Relaxed structures from a DFT study of Zn substituting for Rh at the Σ3 (112)[1-10] symmetric tilt grain boundary in CsCl-type RhAl

They can include metastable forms and reference structures, such as a clean host or a free molecule. Learned potentials proposed many of the starting structures, and made any amorphous part.

A periodic cell (Al96Rh95Zn), relaxed in r2SCAN with the first 24 atoms held:
192
Lattice="8.4246 5.159 0 -8.4246 5.159 0 0 0 29.5467" pbc="T T T"
Rh -2.107 2.631 0
Rh 2.106 2.631 0
Al -6.319 5.204 0
Al -2.106 5.204 0
Al 2.106 5.204 0
Al 6.318 5.204 0
Rh -2.106 7.79 0
Rh 2.106 7.79 0
Al 0 1.769 1.339
Al -4.212 6.928 1.339
Al 0 6.928 1.339
Al 4.212 6.928 1.339
Rh -4.213 4.329 1.374
Rh 0 4.329 1.374
Rh 4.213 4.329 1.374
Rh 0 9.488 1.374
Al 0 1.769 28.207
Rh -4.213 4.329 28.173
Rh 0 4.329 28.173
Rh 4.213 4.329 28.173
Al -4.212 6.928 28.207
Al 0 6.928 28.207
Al 4.212 6.928 28.207
Rh 0 9.488 28.173
Al -2.106 3.457 2.481
Al 2.107 3.457 2.481
Rh -6.318 6.051 2.511
Rh -2.106 6.051 2.511
Rh 2.107 6.05 2.511
Rh 6.319 6.051 2.511
Al -2.105 8.616 2.482
Al 2.106 8.616 2.481
Al 0.001 0.012 3.728
Al -4.211 5.172 3.728
Al 0.001 5.171 3.728
Al 4.214 5.171 3.728
Rh -4.212 2.586 3.775
Rh 0.001 2.586 3.776
Rh 4.213 2.586 3.776
Rh 0 7.744 3.776
Al -2.105 1.719 4.945
Al 2.108 1.72 4.946
Al -2.105 6.878 4.946
Al 2.108 6.878 4.945
Rh -6.317 4.304 4.956
Rh -2.104 4.303 4.956
Rh 2.107 4.303 4.957
Rh 6.32 4.302 4.957
Rh 0.003 0.853 6.177
Al -4.21 3.437 6.171
Al 0.002 3.438 6.176
Al 4.215 3.438 6.176
Rh -4.21 6.012 6.178
Rh 0.002 6.011 6.177
Rh 4.215 6.009 6.177
Al 0.002 8.597 6.176
Rh -2.102 2.569 7.388
Rh 2.11 2.57 7.392
Al -6.315 5.15 7.387
Al -2.103 5.15 7.387
Al 2.109 5.149 7.388
Al 6.321 5.149 7.388
Rh -2.104 7.729 7.393
Rh 2.109 7.728 7.388
Al 0.005 1.702 8.598
Rh -4.208 4.284 8.587
Rh 0.002 4.291 8.599
Rh 4.216 4.282 8.607
Al -4.209 6.863 8.609
Al 0.003 6.861 8.598
Al 4.216 6.859 8.595
Rh 0.005 9.449 8.599
Al -2.103 3.425 9.832
Al 2.115 3.421 9.833
Rh -6.307 5.995 9.824
Rh -2.109 5.996 9.825
Rh 2.112 5.997 9.821
Rh 6.322 5.996 9.82
Al -2.105 8.581 9.834
Al 2.113 8.585 9.831
Rh -0.002 2.562 10.989
Al -4.207 5.124 11.024
Al -0.003 5.13 11.047
Al 4.217 5.129 11.041
Rh 0.014 7.722 10.989
Rh 4.217 7.718 10.993
Al 0.012 10.289 11.047
Rh -4.207 7.689 11.062
Al -2.096 1.695 12.29
Al 2.074 1.71 12.279
Rh -6.27 4.283 12.285
Rh -2.144 4.282 12.285
Rh 2.107 4.257 12.262
Rh 6.33 4.257 12.262
Al -2.063 6.869 12.279
Al 2.107 6.854 12.291
Rh 0.008 0.827 13.391
Al -4.206 3.302 13.428
Al -0.008 3.389 13.427
Al 4.217 3.441 13.443
Rh 0.004 5.986 13.39
Rh 4.219 5.969 13.393
Al 0.019 8.548 13.428
Zn -4.206 5.967 13.522
Rh -2.102 2.534 14.777
Rh 2.1 2.55 14.764
Al -6.393 5.105 14.808
Al -2.017 5.104 14.807
Al 2.107 5.122 14.778
Al 6.332 5.121 14.777
Rh -2.085 7.707 14.764
Rh 2.121 7.694 14.777
Al -4.206 3.404 16.104
Al 0.009 3.403 16.117
Al 4.218 3.398 16.116
Rh -4.207 5.986 16.081
Rh 4.218 5.997 16.149
Al 0.002 8.561 16.117
Rh -0.01 0.849 16.16
Rh 0.022 6.009 16.16
Al 2.115 1.71 17.24
Al -2.106 6.869 17.238
Al -2.111 1.71 17.261
Rh -6.311 4.281 17.282
Rh -2.104 4.281 17.282
Rh 2.112 4.274 17.291
Rh 6.322 4.273 17.292
Al 2.122 6.87 17.262
Rh -4.208 2.585 18.549
Rh 0.002 2.582 18.549
Al -4.208 5.158 18.485
Al 0.007 5.154 18.505
Al 4.216 5.155 18.502
Rh -4.208 7.731 18.536
Rh 0.007 7.74 18.549
Al 0.002 10.313 18.505
Al -2.102 3.444 19.72
Al 2.11 3.441 19.718
Rh -6.313 6.018 19.724
Rh -2.104 6.019 19.723
Rh 2.111 6.02 19.732
Rh 6.32 6.019 19.732
Al -2.103 8.601 19.718
Al 2.109 8.603 19.72
Al 0.004 1.721 20.948
Rh -4.209 4.309 20.947
Rh 0.003 4.308 20.949
Rh 4.215 4.305 20.946
Al -4.209 6.88 20.945
Al 0.003 6.88 20.948
Al 4.215 6.882 20.95
Rh 0.003 9.467 20.949
Rh -2.104 2.588 22.161
Rh 2.109 2.587 22.159
Al -6.316 5.167 22.159
Al -2.104 5.167 22.159
Al 2.109 5.166 22.161
Al 6.32 5.166 22.161
Rh -2.104 7.746 22.158
Rh 2.109 7.747 22.161
Rh 0.002 0.866 23.37
Al -4.211 3.453 23.372
Al 0.002 3.452 23.372
Al 4.214 3.452 23.371
Rh -4.21 6.025 23.369
Rh 0.002 6.025 23.37
Rh 4.215 6.024 23.37
Al 0.002 8.611 23.372
Al -2.105 1.73 24.602
Al 2.108 1.73 24.601
Rh -6.318 4.315 24.592
Rh -2.105 4.315 24.592
Rh 2.108 4.314 24.592
Rh 6.32 4.314 24.591
Al -2.105 6.889 24.601
Al 2.108 6.889 24.602
Al 0.001 0.02 25.82
Rh -4.212 2.594 25.771
Rh 0 2.594 25.771
Rh 4.213 2.593 25.771
Al -4.212 5.179 25.819
Al 0.001 5.179 25.82
Al 4.214 5.179 25.82
Rh 0.001 7.752 25.771
Rh -6.318 6.055 27.036
Rh -2.105 6.055 27.036
Rh 2.106 6.055 27.036
Rh 6.319 6.055 27.036
Al -2.106 3.462 27.066
Al 2.107 3.462 27.066
Al -2.106 8.621 27.065
Al 2.107 8.621 27.066

A periodic cell (Al96Rh95Zn), relaxed in r2SCAN with the first 24 atoms held:
192
Lattice="8.4246 5.159 0 -8.4246 5.159 0 0 0 29.5467" pbc="T T T"
Rh -2.107 2.631 0
Rh 2.106 2.631 0
Al -6.319 5.204 0
Al -2.106 5.204 0
Al 2.106 5.204 0
Al 6.318 5.204 0
Rh -2.106 7.79 0
Rh 2.106 7.79 0
Al 0 1.769 1.339
Al -4.212 6.928 1.339
Al 0 6.928 1.339
Al 4.212 6.928 1.339
Rh -4.213 4.329 1.374
Rh 0 4.329 1.374
Rh 4.213 4.329 1.374
Rh 0 9.488 1.374
Al 0 1.769 28.207
Rh -4.213 4.329 28.173
Rh 0 4.329 28.173
Rh 4.213 4.329 28.173
Al -4.212 6.928 28.207
Al 0 6.928 28.207
Al 4.212 6.928 28.207
Rh 0 9.488 28.173
Al -2.106 3.459 2.477
Al 2.107 3.459 2.478
Rh -6.318 6.053 2.508
Rh -2.106 6.053 2.506
Rh 2.107 6.053 2.508
Rh 6.319 6.053 2.508
Al -2.106 8.618 2.478
Al 2.107 8.618 2.479
Al 0.001 0.017 3.724
Al -4.212 5.176 3.723
Al 0.002 5.176 3.723
Al 4.214 5.176 3.724
Rh -4.212 2.589 3.772
Rh 0.001 2.59 3.772
Rh 4.213 2.59 3.772
Rh 0.001 7.749 3.772
Al -2.104 1.725 4.94
Al 2.107 1.725 4.94
Rh -2.105 4.31 4.945
Rh 6.32 4.31 4.949
Al -2.105 6.885 4.938
Al 2.108 6.884 4.94
Rh -6.317 4.309 4.95
Rh 2.108 4.309 4.95
Rh 0.003 0.859 6.172
Al -4.21 3.445 6.167
Al 0.002 3.445 6.167
Al 4.215 3.446 6.169
Rh -4.211 6.018 6.17
Rh 0.004 6.018 6.169
Rh 4.214 6.018 6.172
Al 0.003 8.605 6.169
Rh -2.103 2.58 7.375
Rh 2.109 2.579 7.379
Al -6.315 5.159 7.381
Al -2.103 5.154 7.367
Al 2.109 5.159 7.381
Al 6.322 5.158 7.379
Rh -2.103 7.739 7.376
Rh 2.109 7.738 7.379
Al 0.004 1.712 8.592
Rh -4.209 4.296 8.588
Rh 0.005 4.296 8.587
Rh 4.216 4.299 8.591
Al -4.211 6.872 8.586
Al 0.007 6.871 8.586
Al 4.216 6.872 8.592
Rh 0.004 9.458 8.591
Al -2.101 3.426 9.818
Al 2.108 3.434 9.819
Rh -6.313 6.009 9.812
Rh -2.101 5.997 9.782
Rh 2.11 6.01 9.812
Rh 6.323 6.007 9.808
Al -2.101 8.598 9.819
Al 2.115 8.593 9.819
Rh 0.004 2.566 10.994
Al -4.201 5.143 11.034
Al 0 5.143 11.034
Al 4.224 5.144 11.04
Rh -4.204 7.733 10.981
Rh 0.003 7.733 10.981
Rh 4.22 7.725 10.994
Al -0.001 10.303 11.04
Rh -6.289 4.274 12.247
Rh 2.09 4.273 12.246
Al -2.1 6.835 12.19
Al -2.1 1.679 12.285
Al 2.118 1.697 12.293
Rh 6.325 4.221 12.307
Rh -2.1 4.251 12.256
Al 2.107 6.856 12.293
Rh 0.012 0.816 13.393
Al -4.205 3.39 13.428
Al 0.006 3.39 13.428
Al 4.149 3.415 13.391
Rh -4.15 6.03 13.379
Rh -0.048 6.03 13.379
Rh 4.214 5.976 13.394
Al 0.076 8.573 13.39
Rh -2.097 2.511 14.773
Rh 2.113 2.566 14.773
Al -2.098 5.012 14.773
Al -6.261 5.149 14.773
Al 2.064 5.149 14.773
Al 6.326 5.132 14.774
Zn -2.1 7.557 14.773
Rh 2.117 7.726 14.773
Al -4.205 3.393 16.118
Al 0.006 3.392 16.118
Rh 0.011 0.818 16.154
Al 4.149 3.418 16.155
Rh -4.15 6.034 16.167
Rh -0.05 6.034 16.167
Rh 4.214 5.979 16.153
Al 0.075 8.577 16.156
Rh 6.324 4.223 17.241
Al -2.1 1.681 17.262
Al 2.117 1.699 17.254
Rh -6.29 4.275 17.3
Rh -2.101 4.253 17.29
Rh 2.089 4.276 17.3
Al 2.107 6.857 17.254
Al -2.101 6.838 17.356
Al -4.201 5.145 18.512
Al -0.001 5.145 18.512
Al 4.223 5.146 18.506
Al -0.002 10.305 18.507
Rh 0.003 2.568 18.553
Rh -4.205 7.735 18.566
Rh 0.003 7.735 18.566
Rh 4.22 7.727 18.553
Al -2.101 3.428 19.728
Al 2.107 3.436 19.728
Rh -6.313 6.011 19.734
Rh 2.109 6.012 19.734
Rh 6.323 6.009 19.739
Al -2.102 8.6 19.728
Al 2.114 8.595 19.728
Rh -2.102 5.999 19.764
Al 0.004 1.714 20.955
Rh -4.21 4.298 20.959
Rh 0.005 4.298 20.959
Rh 4.216 4.301 20.955
Al -4.211 6.873 20.96
Al 0.007 6.873 20.96
Al 4.216 6.873 20.954
Rh 0.004 9.46 20.955
Rh -2.103 2.582 22.172
Rh 2.109 2.58 22.167
Al -6.315 5.16 22.166
Al -2.103 5.155 22.18
Al 2.109 5.16 22.166
Al 6.322 5.16 22.168
Rh -2.103 7.74 22.171
Rh 2.109 7.739 22.167
Rh 0.003 0.86 23.375
Al -4.21 3.447 23.379
Al 0.002 3.446 23.379
Al 4.214 3.448 23.378
Rh -4.211 6.02 23.377
Rh 0.003 6.019 23.378
Rh 4.214 6.019 23.375
Al 0.002 8.607 23.378
Al -2.104 1.726 24.607
Al 2.107 1.726 24.607
Rh -6.317 4.31 24.596
Rh -2.105 4.311 24.602
Rh 2.108 4.31 24.596
Rh 6.32 4.311 24.597
Al -2.105 6.886 24.608
Al 2.108 6.885 24.607
Al 0.001 0.017 25.822
Rh -4.212 2.59 25.775
Rh 0.001 2.59 25.774
Rh 4.213 2.591 25.775
Al -4.212 5.177 25.823
Al 0.002 5.176 25.824
Al 4.213 5.176 25.823
Rh 0.001 7.75 25.774
Rh -6.318 6.053 27.039
Rh -2.106 6.054 27.04
Rh 2.107 6.053 27.038
Rh 6.319 6.054 27.039
Al -2.106 3.46 27.07
Al 2.107 3.46 27.068
Al -2.106 8.619 27.068
Al 2.106 8.619 27.068

A periodic cell (Al96Rh95Zn), relaxed in r2SCAN with the first 24 atoms held:
192
Lattice="8.4246 5.159 0 -8.4246 5.159 0 0 0 29.5467" pbc="T T T"
Rh -2.107 2.631 0
Rh 2.106 2.631 0
Al -6.319 5.204 0
Al -2.106 5.204 0
Al 2.106 5.204 0
Al 6.318 5.204 0
Rh -2.106 7.79 0
Rh 2.106 7.79 0
Al 0 1.769 1.339
Al -4.212 6.928 1.339
Al 0 6.928 1.339
Al 4.212 6.928 1.339
Rh -4.213 4.329 1.374
Rh 0 4.329 1.374
Rh 4.213 4.329 1.374
Rh 0 9.488 1.374
Al 0 1.769 28.207
Rh -4.213 4.329 28.173
Rh 0 4.329 28.173
Rh 4.213 4.329 28.173
Al -4.212 6.928 28.207
Al 0 6.928 28.207
Al 4.212 6.928 28.207
Rh 0 9.488 28.173
Al -2.105 3.461 2.479
Al 2.107 3.461 2.48
Rh -6.317 6.054 2.509
Rh -2.105 6.056 2.506
Rh 2.107 6.054 2.51
Rh 6.319 6.054 2.509
Al -2.105 8.62 2.48
Al 2.107 8.619 2.48
Al 0.002 0.018 3.726
Al -4.21 5.178 3.725
Al 0.002 5.178 3.725
Al 4.215 5.177 3.726
Rh -4.212 2.591 3.774
Rh 0.003 2.591 3.774
Rh 4.213 2.592 3.774
Rh 0.002 7.751 3.774
Al -2.103 1.73 4.941
Al 2.109 1.727 4.944
Rh -2.103 4.316 4.945
Al -2.103 6.886 4.94
Al 2.109 6.886 4.944
Rh -6.317 4.311 4.953
Rh 2.11 4.311 4.954
Rh 6.322 4.312 4.952
Rh 0.004 0.862 6.176
Al 4.217 3.447 6.172
Al -4.209 3.45 6.171
Al 0.004 3.45 6.171
Rh -4.21 6.02 6.174
Rh 0.006 6.021 6.174
Rh 4.217 6.021 6.175
Al 0.004 8.606 6.173
Rh -2.102 2.594 7.37
Rh 2.112 2.581 7.386
Al -6.315 5.159 7.385
Al -2.101 5.163 7.382
Al 2.114 5.159 7.385
Al 6.323 5.165 7.383
Rh -2.1 7.736 7.375
Rh 2.111 7.741 7.386
Al 0.001 1.716 8.593
Rh -4.205 4.302 8.596
Rh 0.006 4.301 8.596
Rh 4.225 4.296 8.595
Al -4.204 6.874 8.6
Al 0.006 6.874 8.601
Al 4.223 6.875 8.593
Rh 0 9.455 8.597
Al -2.099 3.438 9.819
Al 2.119 3.43 9.828
Rh -6.31 6.008 9.81
Rh -2.099 6.016 9.82
Rh 2.113 6.007 9.81
Rh 6.326 6.009 9.816
Al -2.098 8.591 9.807
Al 2.109 8.588 9.828
Rh 0.01 2.57 10.996
Al -4.21 5.146 11.042
Al 0.014 5.145 11.042
Al -8.393 5.153 11.023
Al 4.195 5.154 11.022
Rh -4.183 7.742 11.013
Rh -0.012 7.741 11.012
Rh 4.219 7.73 10.996
Al 2.106 1.693 12.298
Al -2.098 1.755 12.278
Rh -6.316 4.26 12.263
Rh -2.097 4.273 12.259
Rh 2.12 4.26 12.264
Al -2.097 6.83 12.3
Al 2.124 6.853 12.297
Zn 6.326 4.31 12.351
Rh -0.028 0.805 13.383
Al -4.208 3.384 13.437
Al 0.012 3.384 13.437
Rh -4.208 5.985 13.395
Rh 0.015 5.986 13.396
Rh 4.258 5.965 13.383
Al 4.181 3.364 13.468
Al 0.049 8.523 13.466
Rh -2.096 2.54 14.773
Rh 2.118 2.537 14.788
Al -6.311 5.121 14.777
Al -2.096 5.121 14.776
Al 2.119 5.122 14.776
Rh -2.095 7.703 14.781
Rh 2.115 7.697 14.788
Al 6.327 5.132 14.863
Al -4.206 3.4 16.116
Al 0.011 3.399 16.116
Al 4.224 3.398 16.126
Al 0.005 8.556 16.125
Rh 0.014 0.837 16.15
Rh -4.2 5.996 16.153
Rh 0.006 5.995 16.153
Rh 4.216 5.997 16.151
Al -2.098 1.708 17.26
Al 2.118 1.705 17.262
Rh -6.312 4.271 17.292
Rh -2.098 4.268 17.285
Rh 2.116 4.271 17.292
Rh 6.326 4.27 17.301
Al -2.098 6.859 17.265
Al 2.11 6.864 17.262
Al -4.206 5.147 18.504
Al 0.008 5.147 18.504
Al 4.216 5.149 18.508
Al 0.01 10.308 18.507
Rh -4.205 2.574 18.552
Rh 0.008 2.574 18.551
Rh -4.203 7.732 18.556
Rh 0.005 7.733 18.556
Al -2.099 3.437 19.721
Al 2.113 3.438 19.723
Rh -6.312 6.014 19.734
Rh -2.1 6.009 19.734
Rh 2.112 6.014 19.734
Rh 6.325 6.012 19.733
Al -2.1 8.594 19.731
Al 2.113 8.597 19.723
Al 0.006 1.717 20.952
Rh -4.207 4.302 20.953
Rh 0.006 4.303 20.953
Rh 4.218 4.303 20.955
Al -4.207 6.875 20.953
Al 0.006 6.875 20.953
Al 4.218 6.876 20.952
Rh 0.005 9.462 20.954
Rh -2.102 2.583 22.163
Rh 2.111 2.583 22.164
Al -6.314 5.162 22.164
Al -2.101 5.161 22.164
Al 2.111 5.162 22.164
Al 6.323 5.162 22.164
Rh -2.101 7.741 22.166
Rh 2.111 7.742 22.164
Rh 0.004 0.862 23.373
Al -4.209 3.449 23.375
Al 0.004 3.449 23.375
Al 4.215 3.449 23.375
Rh -4.208 6.021 23.374
Rh 0.004 6.021 23.374
Rh 4.216 6.021 23.373
Al 0.004 8.608 23.375
Al -2.103 1.728 24.604
Al 2.109 1.728 24.604
Rh -6.316 4.312 24.594
Rh -2.103 4.312 24.594
Rh 2.109 4.312 24.595
Rh 6.321 4.312 24.595
Al -2.103 6.886 24.605
Al 2.109 6.887 24.604
Al 0.002 0.018 25.821
Rh -4.21 2.592 25.773
Rh 0.001 2.592 25.773
Rh 4.214 2.592 25.773
Al -4.21 5.177 25.822
Al 0.002 5.177 25.821
Al 4.214 5.177 25.821
Rh 0.002 7.751 25.773
Rh -6.317 6.054 27.037
Rh -2.105 6.054 27.038
Rh 2.107 6.054 27.038
Rh 6.319 6.054 27.038
Al -2.105 3.461 27.067
Al 2.107 3.461 27.067
Al -2.105 8.62 27.067
Al 2.107 8.62 27.067

A slab (Al96Rh95Zn), relaxed in r2SCAN with the first 24 atoms held:
192
Lattice="8.4246 5.159 0 -8.4246 5.159 0 0 0 41.01" pbc="T T F"
Rh -4.213 4.344 18.525
Rh 0 4.344 18.525
Rh 4.213 4.344 18.525
Rh 0 9.503 18.525
Al 0 1.785 18.557
Al -4.212 6.944 18.557
Al 0 6.944 18.557
Al 4.212 6.944 18.557
Rh -2.107 2.648 19.896
Rh 2.106 2.648 19.896
Al -6.319 5.22 19.896
Al -2.106 5.22 19.896
Al 2.106 5.22 19.896
Al 6.318 5.22 19.896
Rh -2.106 7.807 19.896
Rh 2.106 7.807 19.896
Al 0 1.784 21.236
Al -4.212 6.943 21.236
Al 0 6.943 21.236
Al 4.212 6.943 21.236
Rh -4.213 4.344 21.27
Rh 0 4.344 21.27
Rh 4.213 4.344 21.27
Rh 0 9.503 21.27
Al 0.001 3.408 6.515
Al -0.017 8.567 6.515
Rh -0.028 0.821 6.604
Al 4.206 3.451 6.59
Al -4.219 3.615 6.561
Rh 0.014 5.979 6.604
Rh -4.219 6.066 6.589
Al 2.083 1.661 7.532
Al -2.095 6.821 7.532
Al -2.129 1.637 7.557
Rh -6.325 4.2 7.644
Rh -2.114 4.2 7.645
Al 2.115 6.795 7.559
Rh 2.12 4.231 7.677
Rh 6.29 4.232 7.678
Al 4.205 5.169 8.764
Rh 4.205 7.686 8.848
Rh -0.01 2.558 8.927
Al -0.009 5.142 8.868
Al -4.22 5.166 8.867
Rh -4.22 7.726 8.938
Rh -0.004 7.716 8.927
Al -0.005 10.301 8.868
Al -2.121 3.429 10.037
Al 2.108 8.588 10.037
Al 2.1 3.429 10.052
Rh -6.326 6.011 10.098
Rh -2.111 6.011 10.097
Rh 2.114 6.01 10.097
Rh 6.297 6.011 10.096
Al -2.114 8.588 10.053
Al -0.013 1.712 11.296
Rh -4.218 4.296 11.304
Rh -0.004 4.296 11.305
Rh 4.206 4.297 11.303
Al -4.218 6.875 11.306
Al 0.001 6.872 11.297
Al 4.206 6.878 11.28
Rh -0.009 9.455 11.306
Rh -2.114 2.594 12.515
Rh 2.099 2.59 12.522
Al -6.324 5.166 12.502
Al -2.11 5.166 12.502
Al 2.104 5.165 12.501
Al 6.31 5.165 12.502
Rh -2.109 7.749 12.523
Rh 2.104 7.753 12.515
Rh -0.006 0.87 13.722
Al -4.216 3.457 13.721
Al -0.005 3.456 13.721
Al 4.208 3.459 13.717
Rh -4.216 6.03 13.727
Rh -0.002 6.028 13.722
Rh 4.208 6.031 13.718
Al -0.003 8.615 13.721
Al -2.11 1.739 14.947
Al 2.103 1.739 14.95
Rh -6.322 4.324 14.944
Rh -2.109 4.324 14.944
Rh 2.104 4.324 14.944
Rh 6.315 4.325 14.944
Al -2.109 6.898 14.949
Al 2.104 6.898 14.947
Rh -4.215 2.604 16.122
Rh -0.003 2.604 16.123
Rh 4.21 2.605 16.124
Rh -0.002 7.762 16.123
Al -0.003 0.03 16.169
Al -4.215 5.19 16.171
Al -0.002 5.189 16.169
Al 4.21 5.19 16.167
Al -2.107 3.474 17.414
Al 2.106 3.474 17.413
Rh -6.32 6.067 17.387
Rh -2.107 6.067 17.387
Rh 2.105 6.067 17.387
Rh 6.317 6.067 17.387
Al -2.107 8.633 17.413
Al 2.105 8.633 17.414
Al -2.107 3.474 22.377
Al 2.105 3.474 22.377
Rh -6.32 6.067 22.406
Rh -2.107 6.067 22.406
Rh 2.105 6.068 22.406
Rh 6.317 6.068 22.406
Al -2.107 8.633 22.377
Al 2.105 8.633 22.377
Al -0.002 0.032 23.625
Al -4.215 5.191 23.625
Al -0.002 5.19 23.625
Al 4.21 5.19 23.624
Rh -4.215 2.606 23.671
Rh -0.002 2.606 23.672
Rh 4.21 2.605 23.671
Rh -0.002 7.764 23.672
Al -2.109 1.74 24.841
Al 2.103 1.739 24.84
Al -2.11 6.898 24.84
Al 2.103 6.898 24.841
Rh -6.322 4.323 24.852
Rh -2.11 4.323 24.852
Rh 2.103 4.323 24.851
Rh 6.315 4.324 24.851
Rh -0.004 0.876 26.072
Al -4.217 3.46 26.075
Al -0.004 3.46 26.075
Al 4.208 3.459 26.069
Rh -4.217 6.034 26.073
Rh -0.005 6.034 26.072
Rh 4.208 6.035 26.07
Al -0.004 8.619 26.075
Rh -2.112 2.59 27.282
Rh 2.101 2.59 27.28
Al -6.324 5.17 27.283
Al -2.111 5.17 27.283
Al 2.099 5.17 27.28
Al 6.314 5.17 27.279
Rh -2.112 7.748 27.28
Rh 2.101 7.749 27.282
Al -0.005 1.726 28.511
Rh -4.219 4.311 28.493
Rh -0.007 4.312 28.492
Rh 4.205 4.311 28.479
Al -4.218 6.884 28.51
Al -0.009 6.886 28.511
Al 4.206 6.884 28.509
Rh -0.007 9.471 28.492
Al -2.112 3.434 29.717
Al 2.099 3.434 29.716
Rh -6.327 6.011 29.706
Rh -2.112 6.011 29.706
Rh 2.096 6.013 29.702
Rh 6.313 6.013 29.702
Al -2.114 8.593 29.715
Al 2.098 8.592 29.717
Rh -0.004 2.579 30.911
Rh 4.204 2.58 30.902
Al 4.204 5.142 30.94
Rh -0.013 7.738 30.911
Rh 4.204 7.729 30.915
Al -4.22 5.154 30.967
Al -0.009 5.152 30.976
Al -0.008 10.31 30.976
Al -2.107 1.696 32.142
Rh -6.33 4.266 32.106
Rh -2.111 4.267 32.105
Rh 2.106 4.282 32.102
Rh 6.3 4.283 32.101
Al 2.089 6.855 32.142
Al 2.1 1.706 32.153
Al -2.117 6.866 32.153
Rh 4.203 5.924 33.326
Rh -4.221 5.954 33.338
Rh 0 0.784 33.355
Al -4.219 3.436 33.441
Rh -0.014 5.944 33.355
Al -0.001 3.388 33.494
Al 4.205 3.375 33.495
Al -0.015 8.548 33.492
Rh -2.127 2.507 34.443
Rh 2.099 2.542 34.429
Rh -2.114 7.701 34.428
Rh 2.112 7.666 34.444
Al -6.302 5.124 34.517
Al -2.139 5.123 34.519
Al 2.052 5.114 34.512
Al 6.355 5.114 34.511
Zn 4.205 7.018 35.652
